First-principles data

Ba2RhAuN (P4/mmm) by r²SCAN+rVV10 -> σ_abs/V for a small spherical nanoparticle in water at λ = 400–700 nm 26 μm²/μm³, σ_abs/V for a small spherical nanoparticle in water at λ = 700–1350 nm 7.6 μm²/μm³
YNiZnGe2 (I-4m2) by DFT-r2SCAN -> σ_abs/V for a small spherical nanoparticle in water at λ = 400–700 nm 15 μm²/μm³, σ_abs/V for a small spherical nanoparticle in water at λ = 700–1350 nm 5.0 μm²/μm³
V6WAl (Pm-3) by DFT-r2SCAN -> σ_abs/V for a small spherical nanoparticle in water at λ = 400–700 nm 12 μm²/μm³, σ_abs/V for a small spherical nanoparticle in water at λ = 700–1350 nm 3.1 μm²/μm³
BaCu2Zn5 (Immm) by DFT-r2SCAN -> σ_abs/V for a small spherical nanoparticle in water at λ = 400–700 nm 19 μm²/μm³, σ_abs/V for a small spherical nanoparticle in water at λ = 700–1350 nm 2.9 μm²/μm³
CaYMg2 (P4/mmm) by DFT-r2SCAN -> σ_abs/V for a small spherical nanoparticle in water at λ = 400–700 nm 26 μm²/μm³, σ_abs/V for a small spherical nanoparticle in water at λ = 700–1350 nm 7.8 μm²/μm³
NiAu2Sn4 (R-3m) by DFT-r2SCAN -> σ_abs/V for a small spherical nanoparticle in water at λ = 400–700 nm 11 μm²/μm³, σ_abs/V for a small spherical nanoparticle in water at λ = 700–1350 nm 3.5 μm²/μm³
TiRuP (P-62m) by DFT-r2SCAN -> σ_abs/V for a small spherical nanoparticle in water at λ = 400–700 nm 10 μm²/μm³, σ_abs/V for a small spherical nanoparticle in water at λ = 700–1350 nm 3.9 μm²/μm³
In3Te4 (R-3m) by r²SCAN+rVV10 -> σ_abs/V for a small spherical nanoparticle in water at λ = 400–700 nm 11 μm²/μm³, σ_abs/V for a small spherical nanoparticle in water at λ = 700–1350 nm 5.7 μm²/μm³
YTiP2 (R-3m) by DFT-r2SCAN -> σ_abs/V for a small spherical nanoparticle in water at λ = 400–700 nm 14 μm²/μm³, σ_abs/V for a small spherical nanoparticle in water at λ = 700–1350 nm 9.2 μm²/μm³
Ag3ZrF8 (Pm-3m) by DFT-r2SCAN -> σ_abs/V for a small spherical nanoparticle in water at λ = 400–700 nm 2.5 μm²/μm³, σ_abs/V for a small spherical nanoparticle in water at λ = 700–1350 nm 0.48 μm²/μm³
Sr2GaN (Pnma) by r²SCAN+rVV10 -> σ_abs/V for a small spherical nanoparticle in water at λ = 400–700 nm 18 μm²/μm³, σ_abs/V for a small spherical nanoparticle in water at λ = 700–1350 nm 18 μm²/μm³
SrYIn (P4/nmm) by DFT-r2SCAN -> σ_abs/V for a small spherical nanoparticle in water at λ = 400–700 nm 19 μm²/μm³, σ_abs/V for a small spherical nanoparticle in water at λ = 700–1350 nm 6.7 μm²/μm³
Pt2AuAl2 (P4/mbm) by DFT-r2SCAN -> σ_abs/V for a small spherical nanoparticle in water at λ = 400–700 nm 13 μm²/μm³, σ_abs/V for a small spherical nanoparticle in water at λ = 700–1350 nm 6.4 μm²/μm³
La3Ru2Ga4 (C2/m) by DFT-r2SCAN -> σ_abs/V for a small spherical nanoparticle in water at λ = 400–700 nm 15 μm²/μm³, σ_abs/V for a small spherical nanoparticle in water at λ = 700–1350 nm 5.3 μm²/μm³
Pd (I4/mmm) by DFT-r2SCAN -> σ_abs/V for a small spherical nanoparticle in water at λ = 400–700 nm 17 μm²/μm³, σ_abs/V for a small spherical nanoparticle in water at λ = 700–1350 nm 2.5 μm²/μm³
ScMgSi (I4/mmm) by DFT-r2SCAN -> σ_abs/V for a small spherical nanoparticle in water at λ = 400–700 nm 14 μm²/μm³, σ_abs/V for a small spherical nanoparticle in water at λ = 700–1350 nm 6.2 μm²/μm³
Y4MgGa3 (P4/mmm) by DFT-r2SCAN -> σ_abs/V for a small spherical nanoparticle in water at λ = 400–700 nm 13 μm²/μm³, σ_abs/V for a small spherical nanoparticle in water at λ = 700–1350 nm 3.3 μm²/μm³
Sc4Cu3Ag (P4/mmm) by DFT-r2SCAN -> σ_abs/V for a small spherical nanoparticle in water at λ = 400–700 nm 27 μm²/μm³, σ_abs/V for a small spherical nanoparticle in water at λ = 700–1350 nm 9.0 μm²/μm³
Mg3ZnGa12 (P4/mmm) by DFT-r2SCAN -> σ_abs/V for a small spherical nanoparticle in water at λ = 400–700 nm 3.2 μm²/μm³, σ_abs/V for a small spherical nanoparticle in water at λ = 700–1350 nm 0.70 μm²/μm³
AgSb (Cmcm) by r²SCAN+rVV10 -> σ_abs/V for a small spherical nanoparticle in water at λ = 400–700 nm 18 μm²/μm³, σ_abs/V for a small spherical nanoparticle in water at λ = 700–1350 nm 2.6 μm²/μm³
MnAl (Pnma) by DFT-r2SCAN -> σ_abs/V for a small spherical nanoparticle in water at λ = 400–700 nm 16 μm²/μm³, σ_abs/V for a small spherical nanoparticle in water at λ = 700–1350 nm 5.9 μm²/μm³
Zr4Zn2S (C2/m) by DFT-r2SCAN -> σ_abs/V for a small spherical nanoparticle in water at λ = 400–700 nm 18 μm²/μm³, σ_abs/V for a small spherical nanoparticle in water at λ = 700–1350 nm 5.8 μm²/μm³
Rh3PtIn4 (I4/mmm) by DFT-r2SCAN -> σ_abs/V for a small spherical nanoparticle in water at λ = 400–700 nm 21 μm²/μm³, σ_abs/V for a small spherical nanoparticle in water at λ = 700–1350 nm 8.0 μm²/μm³
La2RuPd3Ge4 (P-4m2) by DFT-r2SCAN -> σ_abs/V for a small spherical nanoparticle in water at λ = 400–700 nm 21 μm²/μm³, σ_abs/V for a small spherical nanoparticle in water at λ = 700–1350 nm 5.9 μm²/μm³
YC2 (C2/m) by DFT-r2SCAN -> σ_abs/V for a small spherical nanoparticle in water at λ = 400–700 nm 16 μm²/μm³, σ_abs/V for a small spherical nanoparticle in water at λ = 700–1350 nm 7.7 μm²/μm³
ZrRh2Zn (P4/mmm) by DFT-r2SCAN -> σ_abs/V for a small spherical nanoparticle in water at λ = 400–700 nm 8.9 μm²/μm³, σ_abs/V for a small spherical nanoparticle in water at λ = 700–1350 nm 2.7 μm²/μm³
SrPtGeSi (Cmcm) by DFT-r2SCAN -> σ_abs/V for a small spherical nanoparticle in water at λ = 400–700 nm 21 μm²/μm³, σ_abs/V for a small spherical nanoparticle in water at λ = 700–1350 nm 8.8 μm²/μm³
VRh2Ir8 (C2/m) by DFT-r2SCAN -> σ_abs/V for a small spherical nanoparticle in water at λ = 400–700 nm 6.8 μm²/μm³, σ_abs/V for a small spherical nanoparticle in water at λ = 700–1350 nm 1.8 μm²/μm³
ScZr2GaC (P4/mmm) by DFT-r2SCAN -> σ_abs/V for a small spherical nanoparticle in water at λ = 400–700 nm 8.4 μm²/μm³, σ_abs/V for a small spherical nanoparticle in water at λ = 700–1350 nm 3.4 μm²/μm³
La12Ni6Ga (Im-3) by DFT-r2SCAN -> σ_abs/V for a small spherical nanoparticle in water at λ = 400–700 nm 18 μm²/μm³, σ_abs/V for a small spherical nanoparticle in water at λ = 700–1350 nm 4.4 μm²/μm³
Y6In2ON (Fm-3m) by DFT-r2SCAN -> σ_abs/V for a small spherical nanoparticle in water at λ = 400–700 nm 18 μm²/μm³, σ_abs/V for a small spherical nanoparticle in water at λ = 700–1350 nm 3.4 μm²/μm³
Mg4RhCu (I422) by DFT-r2SCAN -> σ_abs/V for a small spherical nanoparticle in water at λ = 400–700 nm 18 μm²/μm³, σ_abs/V for a small spherical nanoparticle in water at λ = 700–1350 nm 3.9 μm²/μm³